First-principles data

Formula  Space group  Case  Functional  Remark  Result
monoclinic ZrO₂  -  Sc(Zr)-Sc(Zr) pair, charge 0  r²SCAN  -  Bader charge of one O atom 0.6 Å from the defect center -0.70 e; Bader charge of one O atom 1.8 Å from the defect center -0.76 e; Bader charge of one O atom 2.4 Å from the defect center -1.30 e; Bader charge of one O atom 2.5 Å from the defect center -1.34 e; Bader charge of one O atom 2.8 Å from the defect center -1.37 e; Bader charge of one O atom 2.9 Å from the defect center -1.31 e
Mn at the Σ3 (112)[1-10] symmetric tilt grain boundary in fcc Rh  -  1.41 solute atoms per nm²  GGA-PBEsol  the same calculation in r2SCAN missed its lab check; the solute's site lies off the boundary plane  ΔE_seg of the lowest-energy segregation site vs. the most stable bulk Rh site (negative = favourable) -0.02 eV
4H-SiC(000-1), with one H on each top C atom, after adsorbing 1.0 O per nm²  -  0.98 nm² cell  r2SCAN+rVV10  a rebuilt layer, which a real surface needn't reach; on the hexagonally stacked one of this polytype's two terraces; this method missed its lab check on level shifts  valence band edge of the top half of the slab, referenced to the vacuum level -4.05 eV; LUMO level of the upper half of the slab relative to vacuum -1.60 eV
hydroxyl-terminated monoclinic HfO₂(1̄11) with 2.3 terminal and 2.3 bridged OH per nm²  -  band of the antisymmetric Hf-O stretch of O bonded to four Hf (one mode per cell) at the reacting site before the step O-H* + O-Hf(OH)3* → (O)2Hf(OH)2* + H2O (earlier: HfCl4 binds at O-H and loses Cl as HCl, then H2O replaces the grafted group's Cl with OH, releasing HCl (three times)), 1.3 nm² cell  rev-vdW-DF2  -  mean internuclear distance r of the bonds taking part in the stretch 2.216 angstrom
zinc-blende GaAs  F4̄3m  O(As)-Be(Ga) pair, charge 0, C3v symmetry, local vibrational mode: the highest of 3, 2-fold degenerate  r²SCAN  -  fraction of the mode's kinetic energy localized on the defect's Be atom 0.93; fraction of the mode's kinetic energy on an As atom 2.21 Å from the defect's Be (largest fraction among 3 such atoms) 0.02; mode kinetic energy fraction on As at 2.21 Å from the defect Be atom (2nd highest value among 3 such neighbors) 0.02; KE(As)/KE(mode) for As at 2.21 Å from defect Be (3rd highest ratio of 3 such atoms) 0.02
Si(110), with one H on each top Si atom  -  etch step (*Si)(*SiH)SiI2 → the surface without it + SiI2(g) (SiI2 leaving; once the site has reacted with 1 HI), 1.25 nm² cell  HSE06-D3(BJ)//r2SCAN+rVV10  r2SCAN+rVV10 missed its lab check on desorption  ΔE_r (final state: separated products) 1.46 eV; desorption energy of the gas-phase product 0.88 eV
(0001) surface of GaN, three quarters of its topmost gallium atoms capped by NH₂ and the remainder by NH₃, following adsorption of 3.8 HF per square nanometer  -  reaction HF(g) → HF(surface, split or whole), 1.05 nm² cell  HSE06//r2SCAN+rVV10  not checked against measurements; the polar slab has an unscreened field  mean reaction energy between zero coverage and this coverage -1.34 eV; coverage-averaged reaction energy, 1.9 nm⁻² → this coverage -1.27 eV
gaseous Co(cyclo[C(CHCH3)CHCHCHCH])(EtCp)  -  -  ωB97M-V//ωB97X-D3(BJ)  -  singlet energy relative to the triplet 31.4 kJ/mol
unsupported w-ZnO(0001) film (P6_3mc, 6 cation layers)  -  2×2 cell, with 2 × (OH⁻ added on the positive face and H⁺ added on the negative face) per 36 Å² cell  one-shot HSE06 on r2SCAN+rVV10 orbitals and geometries  not checked against measurements  E_surf (mean of both faces, relative to the crystal and free H2O at 0 K) 0.45 J m⁻²; formation energy from bulk wurtzite (P63mc) and free H₂O molecules at 0 K 83.6 meV per cation
parallel bilayer of GaSe-type AlSe on SnS2 sliding from AbC AbbA to AbC BccB stacking  -  sites lettered from the bottom, anions in capitals, strained to a common lattice  r2SCAN+rVV10  not checked against measurements  sliding barrier height leaving AbC BccB stacking 14.91 meV per unit cell; sliding barrier per area (out of AbC BccB stacking) 1.259 meV/Å²; sliding energy barrier per cell from AbC AbbA stacking 13.66 meV per unit cell; peak interlayer shear stress (out of AbC BccB stacking) 291 MPa
o-ZrO₂ (Pca2₁, polar) with 3.12% of O sites vacant and uncompensated  -  clamped to the polar phase's (001) plane at +2% biaxial strain, in its own lowest orientation, Zr32O62 cell  HSE06 on r2SCAN+rVV10 geometries  not checked against measurements  HOMO offset relative to the polar Pca2_1 film, with levels aligned at the anions 0.00 eV; ΔE_CBM vs polar Pca21 film (anion alignment) 0.01 eV
Σ = 13 (431)[1̄11] symmetrical tilt grain boundary decorated with nickel in face-centred cubic Cu  -  1.02 solute atoms per nm²  GGA-PBEsol  the same calculation in r2SCAN missed its lab check; the solute's site lies off the boundary plane  ΔE_seg of the lowest-energy segregation site vs. the most stable bulk Cu site (negative = favourable) 0.02 eV
CH3O adsorbed on Mo(110) precovered with 8.0 O per nm²  -  1.12 nm² cell  rev-vdW-DF2  -  minimum bond length from adsorbed-species oxygen to surface molybdenum 2.11 angstrom; C–H bond distance in the adsorbate 1.10 angstrom; C–O bond distance in the adsorbate 1.45 angstrom
amorphous GaZnO_x (Ga/Zn = 1/1)  -  Zn atom (bonded to 4 O; 2.22 Å from the defect) at interstitial H (charge -1; as a hydroxyl; nearest metals Zn at 2.2 Å, Zn at 2.3 Å, Zn at 2.4 Å, Zn at 2.5 Å and Zn at 2.8 Å)  LAK on r2SCAN geometries  such values missed their lab check; a learned potential made the glass; metals trap two of the electrons; includes a lasting rearrangement of the glass; the sign means little, as η is near 1  electric quadrupole interaction constant C_Q(⁶⁷Zn) 17.6 MHz
BiSbTe₃  P2/m  Ga(Sb) center, an ordered alloy  DD-RSH-CAM  an unsure finite-size correction; a charge may not be stable; a lower state may be missing; spin-orbit coupling matters here, and is left out; this method missed its lab check  transition level ε(0/2-) measured from the VBM 0.31 eV; transition level ε(0/2-) measured down from the CBM 0.16 eV
gas-phase reaction of Ta(N(CH₃)₂)5 with N₂H₄ to form Ta(N(CH₃)₂)4(NH₂NH) and HN(CH₃)₂  -  -  transition-state theory with Eckart tunneling on ωB97M-V//ωB97X-D3(BJ)  this method missed its lab check on rates  log10 of the high-pressure-limit rate constant (cm³ molecule⁻¹ s⁻¹) at 100 °C -18.4; log10 of the high-pressure-limit rate constant (cm³ molecule⁻¹ s⁻¹) at 200 °C -17.8; log10 of the high-pressure-limit rate constant (cm³ molecule⁻¹ s⁻¹) at 300 °C -17.4; log10 of the high-pressure-limit rate constant (cm³ molecule⁻¹ s⁻¹) at 400 °C -17.0
O at an interstitial site near the interface between HfO₂/SiO₂ and strained Si₀.₇₅Ge₀.₂₅(001) (in-plane lattice parameter of Si)  -  0.0 Å into the Si0.75Ge0.25 from interface 1, the upper (001) face of Si0.75Ge0.25 against SiO2, bonded to 2 Si at charge 0, bonded to 2 Si at charge -2  HSE  one site in one model; one charge is only metastable; its rebonding leaves an atom further out short of a bond; not converged with the cell's size; this method missed its lab check  ε(-1/-2) − E_VBM, Si₀.₇₅Ge₀.₂₅ 1.01 eV; trap depth below the Si₀.₇₅Ge₀.₂₅ conduction band edge, -1/-2 transition -0.10 eV; E_t − E_v (-1/-2), a-SiO₂ 5.23 eV; energy from the -1/-2 transition level up to the amorphous SiO₂ CBM 2.24 eV; E_t − E_v (-1/-2), a-HfO₂ 4.47 eV; energy from the -1/-2 transition level up to the amorphous HfO₂ CBM 1.09 eV
zinc-blende InP  F4̄3m  Sn(In)-C(P) pair, charge 0, atom: Sn with 1 C at 2.18 Å and 3 P at 2.57 Å, part of the defect  PBEsol ΔSCF on r2SCAN geometries  such values missed their lab check, which had only other elements; one k-point can split like atoms by about 0.3 eV  Sn 3d binding energy minus that of tin substituting for indium in charge state +1 -0.41 eV
a free-standing (100) film of 8 cation layers cut from tetragonal (P42/nmc) Hf0.5Zr0.5O2  -  indexed on a 3.6 × 3.6 × 5.2 Å cell, Hf and Zr in alternate planes, with 1 × (O added as a peroxide) on each face per 37 Å² cell  r2SCAN+rVV10  not checked against measurements; it may have no barrier to the lower form; only metastable  E_surf (mean of both faces, relative to the crystal and free O2 at 0 K) 1.89 J m⁻²; formation energy relative to monoclinic P21/c bulk and gas-phase O₂ at 0 K 640.1 meV per cation; ΔE above the lowest-energy configuration found for the same film 82 meV per cation; abs. face-to-face vacuum-level offset 0.03 eV
amorphous InGaO_x (In/Ga = 3/1)  -  In atom (bonded to 6 O; 3.04 Å from the defect) at interstitial H (charge +1; as a hydroxyl; nearest metals Ga at 2.5 Å, In at 2.6 Å, In at 2.9 Å, In at 3.0 Å and In at 3.1 Å)  HSE06 on r2SCAN geometries  such values missed their lab check, which had only other elements; a learned potential made the glass  indium-115 quadrupolar coupling C_Q -324 MHz
additional S atom in a-Ta₄N₅  -  in one cell, at the most stable site, with nearby atoms Ta 2.44, Ta 2.51, Ta 2.59, Ta 2.69, N 2.78, Ta 3.07 Å away, without zero-point energy  PBEsol on rescaled r2SCAN geometries  not checked against measurements; a site's energy may be too low, if the glass itself settled; a most stable site has a host atom moved to another place, and a lower one may have been missed; a learned potential made the glass  E_sol (most stable site, per atom, vs. triplet S₂ gas) -2.49 eV
dissociation of [Ce(C₂O₄)(H₂O)₇]⁺ into [Ce(C₂O₄)(OH)(H₂O)₄], 2 H₂O and H⁺ in aqueous solution  -  ligand, in any protonation state: oxalate  LC-ωPBE-D3(BJ)/SMD//B3LYP-D4 with no outer waters and a literature proton hydration energy  the same calculation in ωB97M-V/SMD missed its lab check; the method's mean absolute error on like measurements is 4.1 log units; a structure keeps a stray imaginary mode  ionisation constant pKa at 25 °C 9.1
α-cristobalite SiO2(101) with 4.9 single silanols per nm²  -  band of the rock of CH3 bonded to C (the lower in wavenumber of 2 such; one mode per cell) at the reacting site after the step O-H* + Hf(MeCp)2Me(OMe) → O-Hf(MeCp)Me(OMe)* + MeCpH, 1.6 nm² cell  GGA-PBEsol  not checked against measurements; the product may have lower forms  out-of-plane IR intensity per cell 0.1 km/mol
amorphous indium gallium zinc oxide with an atomic ratio of In:Ga:Zn = 2:1:3  -  In atom (bonded to 5 O; to 6 O without the defect; 2.41 Å from the defect) at an O vacancy holding two H (charge +2; as one H on metal and a hydroxyl; the missing O was bonded to 3 In and 1 Zn; nearest metals In at 2.0 Å, Zn at 2.3 Å, In at 2.4 Å, In at 2.8 Å and Zn at 2.8 Å)  r²SCAN  such values missed their lab check, which had only other elements; a learned potential made the glass  indium-115 quadrupolar coupling C_Q -242 MHz; electric field gradient asymmetry parameter 0.75